First-principles data

* Co diffusion in bulk hcp Ru: RPBE (remark: the same calculation in r2SCAN missed its lab check) energy of the substitutional Co above the most stable state of Co there 0.00 eV, energy of the pair of substitutional Co and a vacancy on Ru sites above the most stable state of Co there 2.64 eV
* Co migration along the Σ5 (310)[001] symmetric tilt grain boundary in fcc Rh: r²SCAN (remark: this method missed its lab check) energy of the substitutional Co above the most stable state of Co there 0.00 eV, energy of the pair of substitutional Co and a vacancy on Rh sites above the most stable state of Co there 1.32 eV, energy of the Co interstitial or interstitialcy above the most stable state of Co there 0.43 eV
* Co diffusion in bulk Cu: rev-vdW-DF2 (remark: the same calculation in r2SCAN missed its lab check) energy of the substitutional Co above the most stable state of Co there 0.00 eV, energy of the pair of substitutional Co and a vacancy on Cu sites above the most stable state of Co there 1.11 eV
* Co diffusion along the coincidence interface of Cu(111) with O-terminated α-quartz SiO2(0001), commensurate 4:1 interface supercell, rotated 0°, SiO2 strained 2.8%/2.8%: r²SCAN (remark: this method missed its lab check; an idealized interface) energy of the substitutional Co above the most stable state of Co there 0.00 eV, energy of the pair of substitutional Co and a vacancy on Cu sites above the most stable state of Co there 0.19 eV, energy of the Co interstitial or interstitialcy above the most stable state of Co there 0.44 eV